First-principles data

KRh(PO4)2 (C2/m, No. 12)
functional: r²SCAN linear response, Monte Carlo
AFM transition temperature T_N from linear-response Jij: 30 K

Li2Mg2Mn3As4 (I-42m, No. 121), transition: Néel
functional: r²SCAN linear response, Monte Carlo
AFM transition temperature T_N from linear-response Jij: 267 K

CsMnCl4 (P4/mbm, No. 127), transition: Néel
functional: r²SCAN linear response, Monte Carlo
AFM transition temperature T_N from linear-response Jij: 267 K

YAcNi2O5 (P4/mmm, No. 123)
functional: r²SCAN linear response, Monte Carlo
AFM transition temperature T_N from linear-response Jij: 402 K

LaAc3Fe4O12 (R-3c, No. 167)
functional: r²SCAN linear response, Monte Carlo
AFM transition temperature T_N from linear-response Jij: 698 K

CsFeO2 (I-42d, No. 122)
functional: r²SCAN linear response, Monte Carlo
AFM transition temperature T_N from linear-response Jij: 1052 K

KCoO2 (P3121, No. 152)
functional: r²SCAN linear response, Monte Carlo
AFM transition temperature T_N from linear-response Jij: 588 K

BaFe4O7 (P312)
functional: r²SCAN linear response, Monte Carlo
AFM transition temperature T_N from linear-response Jij: 986 K
experiment: BaFe4O7 (phase not stated): Néel temperature = 945 K (Mossbauer spectroscopy)

NaFeAs (P4/nmm, No. 129)
functional: r²SCAN linear response, Monte Carlo
AFM transition temperature T_N from linear-response Jij: 166 K
experiment: Néel temperature = 41 K (111 type, spin-density-wave transition)

Ni4CrCl10 (Pnnm, No. 58), transition: Néel
functional: r²SCAN+U linear response, Monte Carlo
AFM transition temperature T_N from linear-response Jij: 144 K

Rb3Ni2AuF9 (P4/mmm, No. 123)
functional: r²SCAN linear response, Monte Carlo
AFM transition temperature T_N from linear-response Jij: 222 K

RbCoO2 (I-42d, No. 122)
functional: r²SCAN linear response, Monte Carlo
AFM transition temperature T_N from linear-response Jij: 800 K